Simulation summary

[r²SCAN shifted to the HSE06 gap] PrPO4 in P21/c: refractive index along the b axis at 589 nm = 1.78, refractive index at 589 nm nearly normal to the ab plane = 1.78, 589 nm refractive index along an indicatrix axis inclined at 4° to a = 1.83
[r²SCAN shifted to the HSE06 gap] Ge(SeO3)2 in P21/c: refractive index along the b axis at 589 nm = 1.83, refractive index at 589 nm nearly normal to the ab plane = 1.84, 589 nm refractive index along an indicatrix axis inclined at 6° to a = 1.92
[r²SCAN shifted to the HSE06 gap] AcHS in P63/mmc: n_⊥c (λ = 589 nm) = 2.51, index of refraction along c at a wavelength of 589 nm = 2.46
[r²SCAN shifted to the HSE06 gap] AcSc(PO4)2 in P-3m1: n_⊥c (λ = 589 nm) = 1.70, index of refraction along c at a wavelength of 589 nm = 1.74
[r²SCAN+rVV10 shifted to the HSE06 gap] Ba3Sc2O5Br2 in I4/mmm: n_⊥c (λ = 589 nm) = 2.00, index of refraction along c at a wavelength of 589 nm = 2.01
[r²SCAN+rVV10 shifted to the HSE06 gap] Ba6RhN2Cl3 in C2/m: refractive index at 589 nm nearly normal to the ab plane = 3.05, refractive index along the b axis at 589 nm = 3.32, 589 nm refractive index along an indicatrix axis inclined at 7° to a = 3.36
[r²SCAN shifted to the HSE06 gap] BiSc2RuO8 in Cmmm: refractive index for 589 nm light polarised parallel to the a-axis = 3.08, refractive index along the b axis at 589 nm = 2.45, index of refraction along c at a wavelength of 589 nm = 3.35
[r²SCAN shifted to the HSE06 gap] Y2Au5F21 in P2/c: refractive index at 589 nm normal to the bc plane = 1.62, index of refraction along c at a wavelength of 589 nm = 1.70, refractive index along the b axis at 589 nm = 1.71
[r²SCAN+rVV10 shifted to the HSE06 gap] CsRb2NbTe4 in I-42m: n_⊥c (λ = 589 nm) = 2.92, index of refraction along c at a wavelength of 589 nm = 2.87
[r²SCAN+U shifted to the HSE06 gap] Ba2Mn2PO3F7 in P21/c: refractive index along the b axis at 589 nm = 1.56, n(589 nm, E ⊥ ab) = 1.57, refractive index for 589 nm light polarised parallel to the a-axis = 1.58
[r²SCAN+U+rVV10 shifted to the HSE06 gap] KMnSn2Cl8 in P-1: 589 nm refractive index along an indicatrix axis inclined at 20° to a = 1.87, n(589 nm) at 35° from c = 2.02, RI at 589 nm (vibration direction 20° from b) = 2.30
[r²SCAN+rVV10 shifted to the HSE06 gap] SmAg(C2O4)(SO4)·2H2O in P21/c: refractive index along the b axis at 589 nm = 1.70, 589 nm refractive index along an indicatrix axis inclined at 19° to a = 1.72, n(589 nm) at 26° from c = 1.75
[r²SCAN+rVV10 shifted to the HSE06 gap] K3Sc3US8 in R-3m: n_⊥c (λ = 589 nm) = 2.42, index of refraction along c at a wavelength of 589 nm = 2.14
[r²SCAN+rVV10 shifted to the HSE06 gap] Cs2K2HgSb2 in R-3m: n_⊥c (λ = 589 nm) = 2.54, index of refraction along c at a wavelength of 589 nm = 4.53
[r²SCAN shifted to the HSE06 gap] YVNi2Sn2 in Pmn21: refractive index for 589 nm light polarised parallel to the a-axis = 3.83, refractive index along the b axis at 589 nm = 3.97, index of refraction along c at a wavelength of 589 nm = 3.89
[r²SCAN shifted to the HSE06 gap] PbCuAsO4 in P-1: n(589 nm) at 41° from c = 2.01, 589 nm refractive index along an indicatrix axis inclined at 47° to a = 2.11, RI at 589 nm (vibration direction 14° from b) = 2.12
[r²SCAN+rVV10 shifted to the HSE06 gap] HgAlTeBr in P3m1: n_⊥c (λ = 589 nm) = 2.59, index of refraction along c at a wavelength of 589 nm = 2.50
[r²SCAN shifted to the HSE06 gap] B2CS in I-42d: n_⊥c (λ = 589 nm) = 2.79, index of refraction along c at a wavelength of 589 nm = 2.66
[r²SCAN shifted to the HSE06 gap] Li4BiScO6 in C2: refractive index at 589 nm nearly normal to the ab plane = 1.98, refractive index along the b axis at 589 nm = 2.05, 589 nm refractive index along an indicatrix axis inclined at 3° to a = 2.06
[r²SCAN shifted to the HSE06 gap] MgMn2S4 in I41/amd: n_⊥c (λ = 589 nm) = 2.96, index of refraction along c at a wavelength of 589 nm = 1.81
[r²SCAN+U shifted to the HSE06 gap] AlTi2O4 in I-4: n_⊥c (λ = 589 nm) = 1.26, index of refraction along c at a wavelength of 589 nm = 2.56
[r²SCAN+rVV10 shifted to the HSE06 gap] Rb3PmHo2Se6 in C2/m: n(589 nm, E ⊥ ab) = 2.31, refractive index along the b axis at 589 nm = 2.46, refractive index for 589 nm light polarised parallel to the a-axis = 2.46
[r²SCAN+rVV10 shifted to the HSE06 gap] BiAlCl6 in P21/c: 589 nm refractive index along an indicatrix axis inclined at 39° to a = 1.87, refractive index along the b axis at 589 nm = 1.91, n(589 nm) at 42° from c = 1.92
[r²SCAN+rVV10 shifted to the HSE06 gap] Tl3Bi2SbSe6 in C2/m: refractive index at 589 nm nearly normal to the ab plane = 5.23, 589 nm refractive index along an indicatrix axis inclined at 8° to a = 5.32, refractive index along the b axis at 589 nm = 5.33
[r²SCAN+rVV10 shifted to the HSE06 gap] KSbBr6 in P42/m: n_⊥c (λ = 589 nm) = 2.21, index of refraction along c at a wavelength of 589 nm = 2.26
[r²SCAN+rVV10 shifted to the HSE06 gap] C6H12O2N2 in P-1: RI at 589 nm (vibration direction 51° from b) = 1.54, n(589 nm) at 27° from c = 1.65, 589 nm refractive index along an indicatrix axis inclined at 4° to a = 1.75
[r²SCAN+rVV10 shifted to the HSE06 gap] Na3Pu2Cl8 in C2/m: RI at 589 nm (vibration direction 39° from b) = 1.69, n(589 nm) at 34° from c = 1.86, 589 nm refractive index along an indicatrix axis inclined at 18° to a = 1.87
[r²SCAN shifted to the HSE06 gap] Na2MgZn2Se4 in C2/m: n(589 nm, E ⊥ ab) = 2.40, refractive index along the b axis at 589 nm = 2.45, refractive index for 589 nm light polarised parallel to the a-axis = 2.50
[r²SCAN+U shifted to the HSE06 gap] NiGeIrO6 in P-31c: n_⊥c (λ = 589 nm) = 3.92, index of refraction along c at a wavelength of 589 nm = 3.36
[r²SCAN+rVV10 shifted to the HSE06 gap] C5H12ClN in P21/c: n(589 nm) at 19° from c = 1.58, refractive index along the b axis at 589 nm = 1.69, 589 nm refractive index along an indicatrix axis inclined at 10° to a = 1.70
[r²SCAN shifted to the HSE06 gap] CsV3O6(SeO3)2 in P63: n_⊥c (λ = 589 nm) = 2.27, index of refraction along c at a wavelength of 589 nm = 1.96
[r²SCAN+U shifted to the HSE06 gap] AgV2(P2O7)2 in P-1: n(589 nm) at 38° from c = 0.80, RI at 589 nm (vibration direction 34° from b) = 1.73, 589 nm refractive index along an indicatrix axis inclined at 37° to a = 1.83